MACE-MPA-0 (machine-learned potential) predicts that the Zr-Ag-Ga-Al compound Zr2Ag2GaAl (P-6m2, no. 187) has a bulk modulus of 101 GPa.